Computed values

Li3CuF6 (space group #148) was studied in Boltzmann equation in r2SCAN, where its mode-averaged phonon linewidth normalized by frequency at room temperature with the r2SCAN meta-GGA equals 10.4 %. Within DFT (r2SCAN), the (010) surface of Cu2ZnGeTeS3 (space group P1) is found to have a surface energy per unit area of 0.42 J m⁻². Sc2Sn5 (space group #59) was studied in DFT (r2SCAN), where its calculated VBM–CBM gap equals 0.00 eV. Within hybrid DFT (HSE06), SmCOB (space group #8) (remark: 4f levels left out) is found to have a calculated lowest direct bandgap of 6.24 eV. HoPtIn (space group #189) was studied in DFT (r2SCAN), where its V/N equals 21.3 Å³/atom. Within G0W0 from r2SCAN, chromium gallium carbide MAX phase (space group #194) (start: r²SCAN) is found to have a G0W0 quasiparticle lifetime of electrons 2 eV above the Fermi level of 2.04 fs, an inelastic mean free path (IMFP) of 2 eV electrons from G₀W₀ of 0.7 nm, a quasihole lifetime at 2 eV from one-shot GW of 3.7 fs, an inelastic mean free path (IMFP) of 2 eV holes from G₀W₀ of 1.2 nm and an inelastic mean free path (IMFP) of 5 eV electrons from G₀W₀ of 0.6 nm. Within r2SCAN+DMFT at 600 K with a fixed double counting, Co5Os3 (space group Cmmm) is found to have a relative change in resistivity for a tenfold reduction in the assumed scattering rate of 68 %. TiVO3 (space group #161) (gap: own, wavelength: 365, period: 100, width: 30, height: 150) was studied in Meep, on r2SCAN, where its wire-grid PER at 365 nm equals 4.7 dB and its wire-grid transmittance T at λ = 365 nm equals 82 %.